Computed values

Calculations on tetragonal Mg₂YCu₂ (I4/mmm, tetragonal) with r2SCAN+rVV10 yield a ΔE_f of -0.12 eV atom⁻¹. Calculations on Ba2MgO3 (Immm) with SevenNet-0 (machine-learned potential) yield a ΔE_f of -2.34 eV atom⁻¹. With HSE06, we obtain for trigonal HfW₄Se₁₀ (P3̄m1, trigonal) (remark: doubtful: it includes the strain energy of another functional's geometry) a ΔE_f of -0.47 eV atom⁻¹. With PET-MAD-S 1.6 (machine-learned potential), we obtain for cubic CuPF₆ (Fm3̄m, cubic) a ΔE_f of -2.35 eV atom⁻¹.